compound	symmetry	case	functional	remark	result	observed
HgCd2SeS2	Cmc21	neutral V_Cd, at the Cd-rich extreme	r²SCAN+rVV10	-	E_f 3.56 eV	-
CoHF3	P21/c	-	r²SCAN+U	-	maximum local moment m_max 2.64 μB; magnetic polarization J 0.00 T; energy of the lowest non-ferromagnetic order relative to the ferromagnetic state -5 meV per magnetic atom	-
HoPtIn	P-62m	-	r2SCAN	-	heat of formation -1.15 eV atom⁻¹	-
Mg2CrGa3	Cmcm	-	r2SCAN	-	shear modulus μ 42 GPa; elastic modulus 105 GPa	-
WN2	P6422	V on W's site	the study of a defect (r²SCAN, against HSE06's band edges)	-	defect formation enthalpy at mid-gap EF under the growth conditions most favourable to the defect 1.72 eV	-
Li2HfO3	Cmmm	-	r2SCAN	-	self-trapped hole level depth 2.01 eV; self-trapped hole (STH) binding energy 0.62 eV; depth of the self-trapped hole level on O 2.01 eV	-
TbSeBr	Pmmn	-	HSE06	4f levels left out	calculated band-gap energy 3.16 eV	-
Ta2NbC3	P-3m1	-	r2SCAN	-	heat of formation -0.68 eV atom⁻¹	-
Hf2Te3(11-20)	R-3	-	r²SCAN+rVV10	-	workfunction 4.58 eV	-
orthorhombic Cu2GeSe3	Imm2	-	r²SCAN+rVV10	-	total magnetic moment per atom 0.00 μB per atom	-
ZnInAsTe	R3m	-	an optimally tuned hybrid (PBE-based)	-	tuned percentage of short-range HF exchange 30.8 %; spread Ω of the Wannier function used in the optimal tuning 3.49 Å²	-
dhcp La	P63/mmc	-	r²SCAN+rVV10	-	D_calc 6.40 g/cm³; cohesive energy 4.23 eV atom⁻¹; DOS at the Fermi level 1.532 per eV per atom	density 6.17 g/cm³ (hexagonal close-packed, 293 K), cohesive energy 4.491 eV per atom (0 K)
BaBS3	P21/c	-	r²SCAN+rVV10	-	D_calc 3.23 g/cm³; energy above the convex hull of competing phases 32 meV/atom; cohesive energy 4.86 eV atom⁻¹	-
CaMnSi	P4/nmm	-	r2SCAN	-	energy cost of the most favourable interchange of two atoms of different species 3.01 eV	-
NiPt3Si4(1 0 -2)	P21/m	treated as non-magnetic	r2SCAN	-	surface energy γ 1.52 J/m²	-
Gd4Ni2Si2Bi	Pnma	-	r2SCAN	-	energy cost of the most favourable interchange of two atoms of different species 1.19 eV	-
cubic PbTiO3	Pm-3m	(310) surface	r²SCAN+rVV10	-	surface energy γ 1.17 J/m²	-
ZnAl2O4 spinel	Fd-3m	-	HSE06	-	calculated minimum direct energy gap 6.05 eV	-
NaLa16Cu15Sb32	I-42m	-	r2SCAN	-	shear modulus μ 29 GPa; elastic modulus 77 GPa	-
HfGeS3	Pnma	-	r²SCAN+rVV10	-	total magnetic moment per atom 0.00 μB per atom	-
Zn3BeTe4	P-43m	-	the study of doping limits (r²SCAN, against HSE06's band edges)	-	n-type Fermi-level limit below EC 0.98 eV; p-type Fermi-level pinning energy above the valence-band maximum -0.65 eV	-
SrLa2Sc2O7	I4/mmm	-	DD-r²SCANH with spin-orbit coupling	-	DD-r²SCANH direct–fundamental gap difference Eg,dir − Eg 0.07 eV	-
HfNb3C4	Pm-3m	ion: H, by: interstitial, directions: 1	a learned potential (on structures that it relaxed and DFT didn't)	-	MLIP migration barrier of interstitial H along the lowest-energy path 0.46 eV	-
ZnAl2GeN4(1 0 2)	I-42m	-	r2SCAN	-	surface energy γ 2.30 J/m²	-
Zr2TaC2	C2/m	-	r2SCAN	-	elongation of the Wulff shape 1.09; ECS flatness 1.09; area fraction of the dominant facet family in the Wulff shape 28 %; area-averaged γ of the equilibrium crystal shape (ECS) 2.14 J/m²; E_f of a 5 nm nanoparticle -0.501 eV atom⁻¹; equilibrium crystal shape (ECS) sphericity Ψ 0.88	-
Hf2TiC3	P-3m1	S as a dilute alloying solute	r2SCAN	-	ΔH_sol(S on C site) -2.06 eV; heat of solution of sulfur on the carbon sublattice at the solubility limit 0.67 eV; relaxation volume of S on the C site 9.6 Å³	-
VPd6Au	Fm-3m	-	r2SCAN	-	calculated band-gap energy 0.00 eV	-
Ca2MnGe2O7	P-421m	-	HSE06	-	total magnetic moment per atom 0.00 μB per atom	-
CsCl-type LaIn	Pm-3m	-	PBEsol	-	heat of formation -0.53 eV atom⁻¹	-
Be2Sn2AsP3	C2	Ge_P	r²SCAN, against HSE06's band edges	-	acceptor energy level EA measured from the top of the valence band 0.27 eV; depth of the deepest CTL from the closest band edge 0.27 eV	-
Li3Bi3Si2O10(0 1 1)	Pc	-	r2SCAN	-	surface energy γ 0.57 J/m²	-
Cu3ScSe3	R-3	-	r2SCAN	-	cell volume per atom 18.4 Å³ per atom	-